Calculated properties

tetragonal lanthanum nickel silver silicide (La2Ni4AgSi3) (space group P-4m2)
functional: r2SCAN meta-GGA
Drude plasma frequency: 3.99 eV
r.m.s. Fermi speed: 3.87 ×10⁵ m/s
product of resistivity and mean free path: 13.0 ×10⁻¹⁶ Ω m²
minimum plasma energy ħω_p: 2.76 eV
highest plasma frequency ωp in any direction: 4.48 eV
ρλ product along the best axis: 10.4 ×10⁻¹⁶ Ω m²

tetragonal magnesium cobalt indium boride (Mg2Co5InB2) (space group P4/mbm)
functional: r2SCAN meta-GGA
Drude plasma frequency: 2.16 eV
r.m.s. Fermi speed: 2.13 ×10⁵ m/s
product of resistivity and mean free path: 25.0 ×10⁻¹⁶ Ω m²
minimum plasma energy ħω_p: 1.43 eV
highest plasma frequency ωp in any direction: 3.14 eV
ρλ product along the best axis: 12.7 ×10⁻¹⁶ Ω m²

Ba2CaTaO6 (space group C2/m)
functional: r2SCAN meta-GGA
Drude plasma frequency: 1.23 eV
r.m.s. Fermi speed: 1.24 ×10⁵ m/s
product of resistivity and mean free path: 43.0 ×10⁻¹⁶ Ω m²
minimum plasma energy ħω_p: 1.13 eV
highest plasma frequency ωp in any direction: 1.29 eV
ρλ product along the best axis: 40.2 ×10⁻¹⁶ Ω m²

triclinic Sr-In-Sn compound SrIn7Sn4 (space group P-1)
functional: r2SCAN meta-GGA
Drude plasma frequency: 4.17 eV
r.m.s. Fermi speed: 7.25 ×10⁵ m/s
product of resistivity and mean free path: 22.4 ×10⁻¹⁶ Ω m²
minimum plasma energy ħω_p: 3.50 eV
highest plasma frequency ωp in any direction: 5.00 eV
ρλ product along the best axis: 16.8 ×10⁻¹⁶ Ω m²